Simulation summary

Compound	Space group	System	Theory	Remark	Result
As2 In6 P3 Sb1(10-10) surface	P31m	19.5 Å slab	GGA-PBE	-	E_surf 0.40 J m⁻²
Al1 Cu3(001) surface	Pmmn	4.6 Å slab	r²SCAN	-	E_vac − EF 4.78 eV
TiTaAl4	Amm2	(010) surface, 5.9 Å film	GGA-PBEsol	-	⟨dNN⟩ 2.737 Å; extent of the slab's atomic coordinates along the surface normal 4.110 Å; minimum nearest-neighbour distance 2.674 Å
palladosilicide (Pd2Si)	-	-	r²SCAN	-	mean density of states in a window of roughly ±0.4 eV centred on EF 0.195 states/eV per atom
HfZrSi2	-	(100) film, about 11 Å thick (on the ordered crystal's own axes)	GGA-PBE	-	mean density of states in a window of roughly ±0.2 eV centred on EF 0.519 states/eV per atom
Ni1 Pt2 Te3	-	slab model of the (100) surface, roughly 8 angstroms thick, using the ordered phase's crystallographic axes	GGA-PBE	-	E_vac − EF 4.72 eV
Si1 Yb1	Cmcm	-	r²SCAN	doubtful: two programs disagree under PBEsol	mean density of states in a window of roughly ±0.2 eV centred on EF 0.324 states/eV per atom; mean magnitude of the group velocity on the Fermi surface 3.859 10⁵ m/s
HfO2	P42/nmc	(100) surface, 7.1 Å film	rSCAN	-	valence band maximum below the vacuum level 6.18 eV
MgInAlO4	R3m	neutral Al interstitial, 28-atom cell, from the pure elements	GGA-PBE	-	energy of formation 3.40 eV
ordered In0.5Ga0.25Al0.25Sb	P-4m2	silicon replacing gallium (Si_{Ga}), 1/4 substitution	GGA-PBEsol	doubtful	substitution energy 1.10 eV
Cl1 H1 K1 Na1	I-4m2	-	MACE-MPA-0 (machine-learned potential)	-	formation energy per atom -1.05 eV per atom
Mg2CdO3	P-3m1	N substituting for O (next to 3 Cd and 3 Mg), 1 in 12	r²SCAN	-	calculated energy separation between the highest filled and lowest empty states 0.000 eV